DFT results

Compound; Symmetry; System; Method; Remark; Defect formation enthalpy ΔH_f [eV]
GaAl3P3As; Pm; neutral Al-on-P antisite (next to 3 Al and 1 Ga), 32-atom cell, from the pure elements; HSE; doubtful: it includes the strain energy of another functional's geometry; 4.13
ScGa4Al3N8; Cm; neutral O interstitial, 32-atom cell, from the pure elements; MACE-MPA-0 (machine-learned potential); -; 0.35
Ag4Au7Pd; P-1; V_Au^0 (site 2 of 4), 24-atom cell, from the pure elements; SOGGA; doubtful: it includes the strain energy of another functional's geometry; 1.40
AsCaCu; P-6m2; V_Ca^0, 24-atom cell, from the pure elements; MACE-MPA-0 (machine-learned potential); -; 3.15
Mo10PSi5; C2; V_Mo^0 (15-fold site), 32-atom cell, from the pure elements; DFT-LDA; doubtful: it includes the strain energy of another functional's geometry; 1.84
Cu6TaTe8V; P-4m2; Vac_Cu^0 (site 1 of 3), 32-atom cell, from the pure elements; HSE; doubtful: it includes the strain energy of another functional's geometry; 1.42
Ir2La6NiPt; R3; V_Ir^0 (next to 6 La and 1 Ni), 30-atom cell, from the pure elements; r²SCAN; -; 1.88
HfZr2Pd4As4; P1; neutral As vacancy (site 2 of 4), 33-atom cell, from the pure elements; HSE; doubtful: it includes the strain energy of another functional's geometry; 3.72
AgAu4Ge3La2; P-4m2; V_Au^0 (site 3 of 3), 30-atom cell, from the pure elements; r²SCAN; -; 0.42
RhZn7; Fm-3m; Zn_Rh^0, 32-atom cell, Zn-rich; r²SCAN+SOC; -; 0.22
F2ORe; -; V_O^0 in a sheet, 32-atom cell, from the pure elements; r²SCAN; doubtful; 4.08
Ca5HSn3; Fmmm; V_Ca^0 (4-fold site), 36-atom cell, from the pure elements; r²SCAN; -; 2.70
La2Ni3P4; P-4m2; V_P^0 (3-fold site), 36-atom cell, from the pure elements; HSE; doubtful: it includes the strain energy of another functional's geometry; 1.99
ordered In0.375Ga0.625Te0.5Se0.5; Pm; In_Ga^0 (next to 1 Ga and 3 Se), 32-atom cell, from the pure elements; PET-MAD-S 1.6+D3(BJ) (machine-learned potential); -; -0.05
La6As2SeS3; C2/m; neutral La vacancy (next to 2 As, 3 S and 1 Se), 36-atom cell, from the pure elements; r²SCAN; -; 3.15
Pd5Zr3; P4/mmm; Zr_Pd^0 (site 2 of 3), 32-atom cell, Zr-rich; HSE; doubtful: it includes the strain energy of another functional's geometry; 1.41